Within HSE, a (011)-oriented alpha-CsB5O8 surface (B-terminated, with O beneath, from the bulk band edges) is found to have an E_vac − E_CBM of 0.8 eV.

a (103)-oriented Sc2Te3 surface (space group Fddd) (Sc2Te3-terminated, with Sc2Te3 beneath, from the bulk band edges) was studied in r²SCAN+rVV10, where its E_vac − E_CBM equals 4.7 eV.

The (10-10) surface of Tb3WO6(BO3) (space group P63) (O-terminated, with O and O beneath, from the bulk band edges) was studied in r²SCAN (remark: 4f levels left out), where its E_vac − E_CBM equals 4.2 eV.

The (110) surface of KO3 (space group I4/mcm) (ending in half a plane of K over O, from the bulk band edges) was studied in HSE, where its E_vac − E_CBM equals 2.0 eV.

a (10-1)-oriented BaAuSbTe3 surface (space group P21/m) (Ba-terminated, with Te beneath, from the bulk band edges) was studied in r²SCAN+rVV10, where its E_vac − E_CBM equals 2.5 eV.

a (201)-oriented brannerite-type ZnV2O6 surface (O-terminated, with O beneath, from the bulk band edges) was studied in r²SCAN, where its E_vac − E_CBM equals 6.0 eV.

Within HSE, a (011)-oriented GaAl3N4 surface (space group Pm) (GaAlN2-terminated, with Al2N2 beneath, from the bulk band edges) is found to have an E_vac − E_CBM of 1.7 eV.

a (100)-oriented MgCd2S3 surface (space group Cmc21) (CdS-terminated, with MgS beneath, from the bulk band edges) was studied in r²SCAN, where its E_vac − E_CBM equals 4.3 eV.

The (110) surface of Sr4CaTe5 (space group I4/mmm) (ending in Sr4CaTe5 over Sr4CaTe5, from the bulk band edges) was studied in r²SCAN+rVV10, where its E_vac − E_CBM equals 2.6 eV.

Within r²SCAN+rVV10, a (01-11)-oriented β-CuI surface (space group P-3m1) (Cu-terminated, with I beneath, from the bulk band edges) is found to have an E_vac − E_CBM of 3.1 eV. Experimentally, CuI (F-43m) has an electron affinity of 3 eV.

The (100) surface of Pb4Zr3TiO12 (space group I4mm) (ending in Zr3TiO8 over Pb4O4, from the bulk band edges) was studied in r²SCAN, where its E_vac − E_CBM equals 2.9 eV.

The (001) surface of Ca2NiWO6 (space group P21/c) (ending in Ca2O2 over 2 O, from the bulk band edges) was studied in HSE, where its E_vac − E_CBM equals 1.1 eV.

Within r²SCAN+U, a (11-1)-oriented TaVO4 surface (space group P21/c) (O-terminated, with TaVO2 beneath, from the bulk band edges) is found to have an E_vac − E_CBM of 5.0 eV.

Within r²SCAN+U, a (100)-oriented MgNiO2 surface (space group I41/amd) (MgNiO2-terminated, with MgNiO2 beneath, from the bulk band edges) is found to have an E_vac − E_CBM of 1.4 eV.

a (111)-oriented C20H28CoNa2O26 surface (space group P-1) (HO3-terminated, with CH5O beneath, from the bulk band edges) was studied in r²SCAN+U+rVV10, where its E_vac − E_CBM equals 4.1 eV.

The (010) surface of K(H2SO4)(HSO4) (space group P21/c) (terminated by 2 O, with half a layer of K and S beneath, from the bulk band edges) was studied in r²SCAN, where its E_vac − E_CBM equals 1.0 eV.

Within r²SCAN, the (100) surface of Ba2AlSbO6 (space group Fm-3m) (ending in Ba2O2 over AlSbO4, from the bulk band edges) is found to have an E_vac − E_CBM of 1.1 eV.

Within r²SCAN+U, a (01-1)-oriented CaFe2(P2O7)2 surface (space group P-1) (terminated by 2 O, with O beneath, from the bulk band edges) is found to have an E_vac − E_CBM of 5.6 eV.

a (100)-oriented BaY4Si5O17 surface (space group P21/m) (terminated by 2 O, with Y2O7 beneath, from the bulk band edges) was studied in r²SCAN, where its E_vac − E_CBM equals 1.3 eV.

a (100)-oriented BaCaZnP2 surface (space group Cmc21) (BaCaZnP2-terminated, with BaCaZnP2 beneath, from the bulk band edges) was studied in r²SCAN+rVV10, where its E_vac − E_CBM equals 2.8 eV.

The (01-12) surface of Ca2Zr7O16 (space group R-3) (ending in O over O, O, Zr and Ca, from the bulk band edges) was studied in r²SCAN, where its E_vac − E_CBM equals 2.9 eV.

Within r²SCAN, a (11-20)-oriented AlPO4-31 surface (space group R-3) (O-terminated, with AlPO beneath, from the bulk band edges) is found to have an E_vac − E_CBM of 2.2 eV.

a (100)-oriented Hg2Cd2ZnSe5 surface (space group I-4m2) (Hg2Cd2ZnSe5-terminated, with Hg2Cd2ZnSe5 beneath, from the bulk band edges) was studied in HSE, where its E_vac − E_CBM equals 5.2 eV.

Within HSE, a (10-1)-oriented MoSbOF9 surface (space group P21/c) (O-terminated, with F, F (out of SbF2), Mo, 2 F, F, F, F, F, O, SbF (out of SbF2), F, SbF2 and Mo beneath, from the bulk band edges) is found to have an E_vac − E_CBM of 5.2 eV.